Within PET-MAD-S 1.6 (machine-learned potential), a (100)-oriented surface of Rh2Pd intermetallic (No. 139) (4.0 Å film) is found to have a surface energy of 2.28 J/m2.

Sb substituting for As (site 2 of 5) in BeAs2 (C2/c) (1 in 16) was studied in LAK (remark: doubtful: it includes the strain energy of another functional's geometry), where its substitution energy equals 0.53 eV.

Within HSE06, a (11-20)-oriented surface of hafnium sulfide (Hf2S) (No. 194) (8.4 Å film) (remark: doubtful: it includes the strain energy of another functional's geometry) is found to have a surface energy of 1.98 J/m2.

Within r2SCAN, a (100)-oriented surface of strontium palladium arsenide (Sr2Pd4As3) (No. 119) (6.4 Å film) is found to have a surface energy of 1.09 J/m2.

Within r2SCAN, neutral Va_Te (site 1 of 6) in magnesium mercury telluride (MgHg2Te3) (No. 156) (48-atom cell, from the pure elements) is found to have a formation energy of 1.27 eV.

Within r2SCAN, a neutral Zr vacancy (site 2 of 3) in Zr3TaWC5 (Cm) (30-atom cell, from the pure elements) is found to have a formation energy of 8.79 eV.

Within HSE06, Br_F in RbH2OF (No. 62) (1 in 8) is found to have a theoretical widest gap near the Fermi level of 6.225 eV and a theoretical gap between filled and empty levels of 6.225 eV.

Neutral Va_S (site 1 of 2) in cesium scandium sulfide (CsScS2) (No. 160) (28-atom cell) was studied in r2SCAN+rVV10 (remark: doubtful: the moment doesn't fit the electron count, so bands are partly filled on this k-mesh), where its net spin moment of the cell equals 0.979 μB and its largest spin moment on one atom equals 0.071 μB.

Within HSE06, Pb_Nb (14-fold site) in Ta4Nb3V intermetallic (No. 123) (1 in 12) is found to have a substitution energy of -0.05 eV.

Within MS0, K2LiScCl6 (I4/m) (remark: doubtful) is found to have an electron effective mass of 3.57 m_e.

strontium uranium nickel oxide (Sr2UNiO6) (No. 225) was studied in PET-OMat-S (machine-learned potential), where its Poisson's ratio (Hill average) equals 0.314, its longitudinal speed of sound in a polycrystal equals 5.235 km/s, its transverse speed of sound in a polycrystal equals 2.726 km/s and its elastic Debye temperature equals 375.9 K.

A thin film exposing the (11-20) face of strontium mercury oxide (SrHgO2) (about 12 Å thick, with Zn for the outermost Hg) was studied in HSEsol, where its ionization potential equals 5.38 eV.

Neutral Va_Au (next to 6 Au and 8 Sc) in scandium gold germanide (Sc4Au3Ge) (No. 166) (32-atom cell, from the pure elements) was studied in HSE06 (remark: doubtful: it includes the strain energy of another functional's geometry), where its formation energy equals 2.24 eV.

Cu_Co in Hf5Co2Pt intermetallic (No. 69) (1 in 8) was studied in r2SCAN, where its substitution energy equals 0.36 eV.

Within HSEsol, molybdenum ruthenium cobalt silicide (Mo3RuCo2Si3) (No. 156) is found to have a density of states within about 0.2 eV of the Fermi level of 0.413 states/eV per atom.

Within HSE06, a (11-20)-oriented surface of francium potassium hydride (FrK2H3) (No. 164) (8.3 Å film) is found to have an ionization potential of 3.85 eV.